{"compound": "orthorhombic CuLaZn", "space_group": "Pnma", "method": "DFT (PBE)", "shear modulus [GPa]": 17.3, "Young's modulus [GPa]": 47}
{"compound": "cubic AmCaH6Li2", "space_group": "Fm-3m", "method": "r2SCAN meta-GGA", "shear modulus [GPa]": 54.8, "Young's modulus [GPa]": 122}
{"compound": "monoclinic FeLi2O4Ti", "space_group": "Cm", "method": "r2SCAN+U", "shear modulus [GPa]": 77, "Young's modulus [GPa]": 187}
{"compound": "orthorhombic CaMgSi (calcium magnesium silicide)", "space_group": "Pnma", "method": "r2SCAN meta-GGA", "shear modulus [GPa]": 44.2, "Young's modulus [GPa]": 104}
{"compound": "cubic Cu4MgSi", "space_group": "F-43m", "method": "r2SCAN meta-GGA", "shear modulus [GPa]": 57, "Young's modulus [GPa]": 147}
{"compound": "monoclinic BaF6GeZn", "space_group": "P2_1/m", "method": "r2SCAN+rVV10", "shear modulus [GPa]": 21, "Young's modulus [GPa]": 54.5}
{"compound": "Hf2Si2SeS", "space_group": "P4/nmm", "method": "r2SCAN meta-GGA", "shear modulus [GPa]": 73, "Young's modulus [GPa]": 180}
{"compound": "tetragonal Er3Mg2", "space_group": "I4/mmm", "system": "no spin", "method": "DFT (PBE)", "shear modulus [GPa]": 21, "Young's modulus [GPa]": 54}
{"compound": "YPtIn", "space_group": "P-62m", "system": "no spin", "method": "r2SCAN meta-GGA", "shear modulus [GPa]": 33, "Young's modulus [GPa]": 90}
{"compound": "tetragonal Au2Si2Th", "space_group": "I4/mmm", "method": "r2SCAN meta-GGA", "shear modulus [GPa]": 51.4, "Young's modulus [GPa]": 137}
{"compound": "trigonal AlKNi2O6", "space_group": "P-31m", "method": "r2SCAN+rVV10", "shear modulus [GPa]": 38, "Young's modulus [GPa]": 97}
{"compound": "pyrite-type nickel disulphide", "method": "r2SCAN meta-GGA", "shear modulus [GPa]": 70, "Young's modulus [GPa]": 168}
{"compound": "geikielite (magnesium titanium trioxide)", "method": "r2SCAN meta-GGA", "shear modulus [GPa]": 95.1, "Young's modulus [GPa]": 242}
{"compound": "V3S", "space_group": "I-42m", "method": "DFT (PBE)", "shear modulus [GPa]": 99, "Young's modulus [GPa]": 255}
{"compound": "tetragonal Cs2La2O10Ti3", "space_group": "I4/mmm", "method": "r2SCAN meta-GGA", "shear modulus [GPa]": 47, "Young's modulus [GPa]": 113}
{"compound": "zircon-type scandium orthoarsenate", "space_group": "I4_1/amd", "method": "DFT (PBE)", "shear modulus [GPa]": 67.1, "Young's modulus [GPa]": 173}